DFT results

| compound | symmetry | functional | result |
|---|---|---|---|
| Ba₄Pd₅Si₃ | #146 | r²SCAN | current spin polarisation (positive for majority spin) 0.0 %; smallest principal value of the plasma frequency tensor 2.03 eV; maximum plasma frequency over all directions 2.33 eV; bulk resistivity times mean free path, ρ_0λ 29.6 10⁻¹⁶ Ω m²; (ρλ)_min (best transport axis) 27.3 10⁻¹⁶ Ω m²; product of bulk resistivity and mean free path along the least favourable axis 35.6 10⁻¹⁶ Ω m² |
| YCCl | #12 | r²SCAN+rVV10 | current spin polarisation (positive for majority spin) 0.0 %; √⟨v_F²⟩ 7.13 10⁵ m/s; smallest principal value of the plasma frequency tensor 0.17 eV; bulk resistivity times mean free path, ρ_0λ 24.0 10⁻¹⁶ Ω m²; (ρλ)_min (best transport axis) 12.8 10⁻¹⁶ Ω m²; maximum plasma frequency over all directions 5.52 eV |
| ScCd₃ | #194 | r²SCAN | current spin polarisation (positive for majority spin) 0.0 %; smallest principal value of the plasma frequency tensor 4.44 eV; maximum plasma frequency over all directions 4.58 eV; bulk resistivity times mean free path, ρ_0λ 14.5 10⁻¹⁶ Ω m²; (ρλ)_min (best transport axis) 13.0 10⁻¹⁶ Ω m²; product of bulk resistivity and mean free path along the least favourable axis 15.4 10⁻¹⁶ Ω m² |
| LuNiGeSi₂ | #65 | r²SCAN | current spin polarisation (positive for majority spin) 0.0 %; smallest principal value of the plasma frequency tensor 2.87 eV; maximum plasma frequency over all directions 5.07 eV; bulk resistivity times mean free path, ρ_0λ 20.4 10⁻¹⁶ Ω m²; (ρλ)_min (best transport axis) 15.4 10⁻¹⁶ Ω m²; product of bulk resistivity and mean free path along the least favourable axis 43.2 10⁻¹⁶ Ω m² |
| Lu₂Ni₂Pb | #65 | r²SCAN+rVV10 | current spin polarisation (positive for majority spin) 0.0 %; √⟨v_F²⟩ 5.61 10⁵ m/s; smallest principal value of the plasma frequency tensor 2.87 eV; bulk resistivity times mean free path, ρ_0λ 12.8 10⁻¹⁶ Ω m²; (ρλ)_min (best transport axis) 10.1 10⁻¹⁶ Ω m²; product of bulk resistivity and mean free path along the least favourable axis 27.2 10⁻¹⁶ Ω m² |
| Ba₄Pd₃Si₅ | #146 | r²SCAN | current spin polarisation (positive for majority spin) 0.0 %; smallest principal value of the plasma frequency tensor 1.82 eV; maximum plasma frequency over all directions 1.92 eV; bulk resistivity times mean free path, ρ_0λ 43.8 10⁻¹⁶ Ω m²; (ρλ)_min (best transport axis) 39.9 10⁻¹⁶ Ω m²; product of bulk resistivity and mean free path along the least favourable axis 46.1 10⁻¹⁶ Ω m² |
| BaGe₃ | #194 | r²SCAN | current spin polarisation (positive for majority spin) 0.0 % |
| Pd₃B | #62 | r²SCAN | current spin polarisation (positive for majority spin) 0.0 %; smallest principal value of the plasma frequency tensor 3.60 eV; maximum plasma frequency over all directions 4.85 eV; bulk resistivity times mean free path, ρ_0λ 13.8 10⁻¹⁶ Ω m²; (ρλ)_min (best transport axis) 12.0 10⁻¹⁶ Ω m²; product of bulk resistivity and mean free path along the least favourable axis 19.4 10⁻¹⁶ Ω m² |
| YVGe₃ | #194 | GGA-PBE | current spin polarisation (positive for majority spin) 0.0 %; largest plasma frequency divided by the smallest 1.15 |
| Na3Br | P4/nmm | r²SCAN+rVV10 | current spin polarisation (positive for majority spin) 0.0 %; √⟨v_F²⟩ 7.47 10⁵ m/s; smallest principal value of the plasma frequency tensor 0.58 eV; bulk resistivity times mean free path, ρ_0λ 31.5 10⁻¹⁶ Ω m²; (ρλ)_min (best transport axis) 21.3 10⁻¹⁶ Ω m²; product of bulk resistivity and mean free path along the least favourable axis 691.0 10⁻¹⁶ Ω m² |
| NbPS | Immm | r²SCAN | current spin polarisation (positive for majority spin) 0.0 %; smallest principal value of the plasma frequency tensor 1.72 eV; maximum plasma frequency over all directions 3.10 eV; bulk resistivity times mean free path, ρ_0λ 23.3 10⁻¹⁶ Ω m²; resistivity scaling figure of merit ρλ (best axis) 18.1 10⁻¹⁶ Ω m²; product of bulk resistivity and mean free path along the least favourable axis 48.1 10⁻¹⁶ Ω m² |
| NiBi₆Cl | #12 | r²SCAN+rVV10 | current spin polarisation (positive for majority spin) 0.0 %; √⟨v_F²⟩ 5.17 10⁵ m/s; smallest principal value of the plasma frequency tensor 1.20 eV; bulk resistivity times mean free path, ρ_0λ 44.4 10⁻¹⁶ Ω m²; (ρλ)_min (best transport axis) 18.4 10⁻¹⁶ Ω m²; product of bulk resistivity and mean free path along the least favourable axis 161.0 10⁻¹⁶ Ω m² |